formula, case, method, remark, result
am-SiO2 with 4.1 F per nm² of surface, "etch step (*O)2SiF2 + Cl(g) → (*O)SiClF2 + *O• (Cl• breaking the Si-O back bond, from the Si side), initial bond lengths at one Si site: Si–F 1.56 and 1.58 Å, Si–O 1.60 and 1.61 Å, cell area 1.45 nm²", r²SCAN+rVV10, "not checked against measurements; one patch of a glass that a learned potential made; one site of one small amorphous model; the surface is metastable, as it has a lower form; without the halogen atom's spin-orbit coupling", "adsorption energy before reaction (negative if bound) -0.24 eV; reaction energy (from the separated reactants to the product) 1.07 eV; reaction energy (from the separated reactants to the product, at the best site found) 0.99 eV"
H-terminated Si(110) except at the reaction site, "reaction AsH3(g) → AsH2* + H* (dissociative adsorption) at two top atoms that face each other across a trough (bare Si and bare Si), slab model with a 1.25 nm² lateral cell", RPBE//r²SCAN+rVV10, not checked against measurements, adsorption energy before reaction (negative if bound) 0.11 eV; reaction energy (from the separated reactants to the product) -2.09 eV